Simulation summary

TlNdS2 in Fd-3m; r²SCAN, of the electrons alone, at long wavelengths; index of refraction 2.592; birefringence 0.000
tetragonal LiN₂Pa in I4₁/amd, no. 141; r²SCAN, of the electrons alone, at long wavelengths; index of refraction 2.740; birefringence 0.042
orthorhombic La₂MgO₄ in Cmce, no. 64; LDA, of the electrons alone, at long wavelengths; index of refraction 2.207; birefringence 0.116
monoclinic AsNaS₂ in C2/c, no. 15; r²SCAN, of the electrons alone, at long wavelengths; index of refraction 2.545; birefringence 1.039